HSE06-D3(BJ)//r2SCAN+rVV10 predicts that the reaction Ru(C6H6)(chd·H)* + H2 → RuH(C6H6)* + chd·H2 on amorphous HfO2 carrying chemisorbed O-Ru(C6H6)(chd·H)* (from Ru(C6H6)(chd) + O-H*, H added to chd), 6.7 OH per nm² (surface cell area 1.19 nm²) (remark: not checked against measurements; a lower path may exist; one patch of a glass that a learned potential made; other bonds change too) has a transition-state energy relative to the adsorbed state of 0.65 eV and an E_TS relative to the separated reactants of 0.50 eV.

optB88-vdW//r2SCAN+rVV10 gives the reaction C8H18O3P* + H2O → OctPO3H2 + OH* at a full inhibitor layer of octylphosphonic acid (bound by OctPO3H2 → PC8H18O3* + ½ H2; 5.4 per nm²) on Cu(111) (clean surface) (surface cell area 1.48 nm²) (remark: r2SCAN+rVV10 missed its lab check on layers' densities and losses; a higher saddle may lie on the way; an unconfirmed saddle; includes a rearrangement of the surface; other bonds change too) a transition-state energy relative to the adsorbed state of 0.66 eV.

optB88-vdW//r2SCAN+rVV10 predicts that the reaction [C6H6N]* + Mo(MeCp)(CO)2(NO) → [C6H6N]Mo(MeCp)(CO)(NO)* + CO (Mo(MeCp)(CO)2(NO) = dicarbonyl(methylcyclopentadienyl)(nitrosyl)molybdenum) at a full inhibitor layer of aniline (bound by aniline → C6H6N* + ½ H2; 4.5 per nm²), less one molecule per cell, on bare TiN(100) (1.78 nm² cell) (remark: not checked against measurements; from a constrained structure, not a true saddle; its electronic state is in doubt) has a transition-state energy relative to the adsorbed state of 1.68 eV.

rev-vdW-DF2//r2SCAN+rVV10 predicts that the reaction Mo(PhEt)2 → Mo(PhEt)* + PhEt (Mo(PhEt)2 = bis(ethylbenzene)molybdenum) on fluorine-functionalized amorphous SiO2 at a coverage of 4.1 F/nm² (surface cell area 1.45 nm²) (remark: r2SCAN+rVV10 missed its lab check on barriers; a lower path may exist; one patch of a glass that a learned potential made; the products lie above the transition state; the slab has a lower form) has a transition-state energy relative to the adsorbed state of 2.06 eV.

optB88-vdW//r2SCAN+rVV10 predicts that the reaction C4H10O3P* + H2O → BuPO3H2 + OH* at a full inhibitor layer of butylphosphonic acid (bound by BuPO3H2 → PC4H10O3* + ½ H2; 5.2 per nm²) on bare cubic TaN(100), distorted (1.54 nm² cell) (remark: r2SCAN+rVV10 missed its lab check on layers' densities and losses; the ideal slab's distortion is peculiar to this cell; the reference surface relaxed to a lower form) has a transition-state energy relative to the adsorbed state of 0.41 eV and an E_TS relative to the separated reactants of 0.27 eV.

ωB97M-V//r2SCAN+rVV10 gives the reaction Ru(cymene)(chd·H)* + H2 → Ru(chd·H)(H2)* + cymene on β-Si3N4(0001) with 6.0 OH and 6.0 NH per nm², carrying the product of O-H* + Ru(cymene)(chd) → O-Ru(cymene)(chd·H)* (surface cell area 1.50 nm²) (remark: not checked against measurements; a lower path may exist; from a constrained structure, not a true saddle; the slab has a lower form) a transition-state energy relative to the adsorbed state of 1.56 eV and an E_TS relative to the separated reactants of 1.45 eV.

optB88-vdW//r2SCAN+rVV10 predicts that the reaction Mo(CO)5* + H2 → Mo(CO)4(H2)* + CO on wurtzite CoO(0001) with 5.7 bridging OH per nm² (a model of cobalt's native oxide), carrying the product of Mo(CO)6 → Mo(CO)5* + CO (surface cell area 1.40 nm²) (remark: not checked against measurements; a lower path may exist; the ligand could probably leave far faster unaided; this method nearly closes the oxide's gap) has a transition-state energy relative to the adsorbed state of 0.52 eV and an E_TS relative to the separated reactants of 0.41 eV.

optB88-vdW//r2SCAN+rVV10 predicts that the reaction Ru(EtCp)(dmpd) → C14H19Ru* + H* (by C-H scission; Ru(EtCp)(dmpd) = (2,4-dimethylpentadienyl)(ethylcyclopentadienyl)ruthenium) on amorphous WO3 with 4.1 OH per nm² (a model of tungsten's native oxide) (1.46 nm² cell) (remark: r2SCAN+rVV10 missed its lab check on barriers; from a constrained structure, not a true saddle; one patch of a glass that a learned potential made) has a transition-state energy relative to the adsorbed state of 2.07 eV and an E_TS relative to the separated reactants of 0.87 eV.